DFT (r2SCAN) run on reduced-density amorphous InGaZnO4 (ρ = 5.24 g cm⁻³), O atom (bonded to 2 Ga and 1 Zn; 2.81 Å from the defect) at an O vacancy holding one H (charge -1; as H on metal; the missing O was bonded to 2 In and 1 Zn; nearest metals In at 1.6 Å, In at 1.8 Å, Zn at 2.2 Å, Zn at 2.6 Å and In at 3.4 Å) (remark: such values missed their lab check; a learned potential made the glass; metals trap two of the electrons, and in HSE06 such forms are almost never as stable as charge +1; the sign means little, as η is near 1) finished: NQCC C_Q for ¹⁷O = 4.35 MHz, asymmetry parameter of the nuclear quadrupole interaction = 0.91